1. IrZrSi [Pnma], (100)-oriented surface, 6.5 Å film: r²SCAN+SOC (remark: doubtful: it includes the strain energy of another functional's geometry) surface energy 2.57 J/m²
2. Ni2FeGeO6 [R3], neutral Ge vacancy (VGe), 40-atom cell, from the pure elements: HSE06 hybrid DFT (remark: doubtful: it includes the strain energy of another functional's geometry) formation energy 8.40 eV
3. Bi6Ca8Sr [R-3], (0001)-oriented surface, 14.5 Å film: DFT (PBEsol) mean distance to the nearest neighbour 3.151 Å, distance between the film's outermost nuclei 11.29 Å, shortest distance between two atoms 3.065 Å
4. Bi2AgF8 [C2/m], (110)-oriented surface, 7.0 Å film: DFT (PBEsol) calculated band gap 0.00 eV
5. Ga3BP4 [Pmm2]: GFN1-xTB (tight binding) bulk modulus 81 GPa
6. Al2CO [P-4m2]: N12 calculated widest gap near the Fermi level 0.988 eV, calculated gap between filled and empty levels 0.988 eV
7. trirutile Ta2NiO6, Zn incorporated on the Ta sublattice (ZnTa), 1 in 8: DFT (PBEsol) substitution energy 7.52 eV
8. Pd12TiLa3 [P4/mmm], neutral Pd vacancy (VPd) (site 3 of 5), 32-atom cell: AM05 density of states within about 0.4 eV of the Fermi level 0.300 states/eV per atom
9. ordered GaP0.8Sb0.2 [I-4], (100)-oriented surface, 4.4 Å film: HSE12s+SOC calculated band gap 0.00 eV
10. AlCuW [P3_112]: EAM (force field) elastic constant C44 30.93 GPa, Poisson's ratio (Hill average) 0.383, longitudinal speed of sound in a polycrystal 4.106 km/s, transverse speed of sound in a polycrystal 1.787 km/s, elastic Debye temperature 240.8 K
11. Ag2PdF5 [C2/c], (110)-oriented surface, 9.6 Å film: HISS ionization energy 6.58 eV
12. NiPdPtCo [I-4m2], (100)-oriented surface, 5.6 Å film: EAM (force field) surface energy 2.09 J/m²
13. Y6P5As [C2/m], (010)-oriented surface, 11.9 Å film: r2SCAN meta-GGA density of states within about 0.2 eV of the Fermi level 0.103 states/eV per atom
14. Bi2MgBa2 [Cmc2_1], (110)-oriented surface, 4.8 Å film: DFT (PBEsol) surface energy 0.54 J/m²
15. Zn6MgS7 [R3m], neutral Zn vacancy (VZn) (site 4 of 6), 42-atom cell, from the pure elements: PET-OMat-S (machine-learned potential) formation energy 3.84 eV
16. CaBa5As6 [Amm2]: PET-OMat-S (machine-learned potential) volume 35.3 Å³ per atom